Crystal & Space group & Case & Theory & Remark & Result & lab value \\
\hline
gamma-NaFeO$_2$ & - & - & DFT-r2SCAN & - & largest on-site spin moment 3.811 μ_B & NaFeO2 (β, Pna21): ordered moment = 4.2 μB (for Fe, 290 K) \\
YAgTe2 & P-421m & - & DFT-PBEsol & - & calculated energy band gap 0.83 eV & - \\
ordered Zr$_{0.75}$Ti$_{0.25}$O$_2$ & No. 121 & - & vdW-DF-C09 & - & calculated largest gap near E$_F$ 3.381 eV; calculated energy gap between occupied and unoccupied states 3.381 eV & - \\
γ-PtBi$_2$ & - & neutral V$_\text{Bi}$ center (site 2 of 3), 27-atom cell, Pt-rich & DFT-PBE & - & defect formation enthalpy ΔH$_f$ 1.14 eV & - \\
ordered GaSe$_{0.5}$S$_{0.5}$ & No. 160 & sheet, 3 layers & rev-vdW-DF2 & doubtful & ionization potential (IP) 5.17 eV & - \\
Mo & - & (001) film, about 8 Å thick, with Nb for the outermost Mo & MS2 & - & work function 3.91 eV & - \\
3R-Nb$_2$CS$_2$ & - & Cl$_\text{S}$ center, 1 in 14 & r2SCAN+rVV10 & doubtful: it includes the strain energy of another functional's geometry & substitution energy E$_{sub}$ -0.61 eV & - \\
RuFeCl6 & R3 & sheet, 1 layer & rev-vdW-DF2 & - & work function 6.39 eV & - \\
K2PO3F & Pnma & - & DFT-r2SCAN & doubtful & m$_h$* (harmonic average over directions) 3.434 m0 & - \\
BiIn$_2$SbTe$_6$ & No. 8 & - & PET-OMat-S+D3(BJ) (machine-learned potential) & - & atomic volume 31.1 Å³ per atom & - \\
InGa$_2$P$_3$ & No. 119 & (1 0 0) facet, 5.9 Å film & PET-OMAD-S (machine-learned potential) & - & surface energy γ 0.84 J m-2 & - \\
ordered InTe$_{0.5}$Se$_{0.5}$ & No. 8 & - & HSE06+D3(BJ) & - & calculated energy band gap 0.81 eV & - \\
WMoSi4 & C2/m & - & DFT-PBE & - & min. optical phonon freq. at Γ (imag. as negative) 114.2 1/cm & - \\
PbSnSSe & No. 160 & - & DFT-PBEsol & - & min. optical phonon freq. at Γ (imag. as negative) 42.34 1/cm & - \\
Pt$_4$S$_3$Se$_3$Te$_2$ & No. 6 & neutral V$_\text{Se}$ center (site 2 of 3), 24-atom cell, from the pure elements & r2SCAN+rVV10 & doubtful: it includes the strain energy of another functional's geometry & defect formation enthalpy ΔH$_f$ 1.90 eV & - \\
BaPbTiSnO$_6$ & No. 6 & - & DFT-PBE & - & ΔH$_{mix}$ relative to BaPbTi$_2$O$_6$ (Pmm2) and BaPbSn$_2$O$_6$ (Pmm2) 3.525 meV atom⁻¹ & - \\